DFT results

With r2SCAN meta-GGA, we obtain for BaZn(SeO3)2 (P2_1/c, no. 14) a volume of 16.4 Å³/atom.
With r²SCAN+SOC, we obtain for free carriers (electrons) in CuSnIrS4 (Imma, no. 74) (remark: The undoped crystal's own electrons and holes change the coefficient by 10 μV/K or more up to 10¹⁸ per cm³ at 900 K, and the second set's often at heavier doping and lower temperature too. Those values hang on the gap, and on giving electrons and holes the same relaxation time. r2SCAN usually makes a gap too narrow. HSE06 gives these bands a gap of 1.54 eV) a highest power factor over relaxation time (300 K) of 10 ×10¹⁰ W/(m K² s), a highest power factor over relaxation time (600 K) of 32 ×10¹⁰ W/(m K² s) and a highest power factor over relaxation time (900 K) of 53 ×10¹⁰ W/(m K² s).
Calculations on Ti5Ga3 (P6_3/mcm, no. 193) with r2SCAN meta-GGA yield a rms displacement along one axis at 298 K (Ti) of 0.075 Å and a rms displacement along one axis at 298 K (Ga) of 0.076 Å.
With r²SCAN+rVV10, we obtain for Rb3Cu2Cl7 (Ccce) a rms displacement at 298 K (Cl, a) of 0.150 Å, a rms displacement at 298 K (Cl, b) of 0.139 Å and a rms displacement at 298 K (Cl, c) of 0.150 Å.